Calculated properties

amorphous SiO2 with 4.1 OH per nm², band of the O-H stretch of hydrogen-bonded OH bonded to Si (the lower in wavenumber of 2 such; one mode per cell) at the reacting site before the step O-H* + SiMe3(NC4H8) → O-SiMe2(NC4H8)* + CH4, 1.5 nm² cell / DFT (PBEsol) (remark: not checked against measurements; one small patch, and a learned potential made the glass; rough, from few k-points) / total in-plane IR intensity per cell (both components added) 2600 km/mol